DFT results

compound	symmetry	case	method	remark	result
Y6MoSb2 (yttrium molybdenum antimonide)	P-62m, #189	(10-10) surface, film thickness 21.0 Å	BEEF-vdW	-	electronic DOS in a window of about ±0.2 eV centered on the Fermi energy 0.824 states/eV per atom
IrNi2Sb6	P-31m	(10-11) surface, 11.3 Å film	r2SCAN	-	electronic DOS in a window of about ±0.2 eV centered on the Fermi energy 0.415 states/eV per atom
Ti5Se4 (titanium selenide)	I4/m, #87	(1 0 1) surface, film thickness 12.9 Å	MS-PBEl	-	electronic DOS in a window of about ±0.2 eV centered on the Fermi energy 0.843 states/eV per atom
LaIn3Bi2 intermetallic	C2/c, #15	(0 0 1) surface, film thickness 4.6 Å	r2SCAN+SOC	doubtful	electronic DOS in a window of about ±0.2 eV centered on the Fermi energy 0.274 states/eV per atom
Pu2Ni2Sn	P4/mbm	-	r2SCAN	not the ground state	electronic DOS in a window of about ±0.2 eV centered on the Fermi energy 1.088 states/eV per atom; spin polarisation in the vicinity of the Fermi level 61.72 %; maximum local spin moment 4.731 μB
iridium monoboride (IrB)	Cmcm, #63	(1 0 0) surface, film thickness 8.1 Å	TASK	-	electronic DOS in a window of about ±0.2 eV centered on the Fermi energy 0.262 states/eV per atom
YSc2Cu intermetallic	Cmcm, #63	(1 1 0) surface, film thickness 12.7 Å	HSE06	-	electronic DOS in a window of about ±0.2 eV centered on the Fermi energy 0.711 states/eV per atom
ruthenium oxide (RuO2)	C2/m, #12	(1 0 0) surface, film thickness 6.9 Å	HSE06	-	electronic DOS in a window of about ±0.2 eV centered on the Fermi energy 0.178 states/eV per atom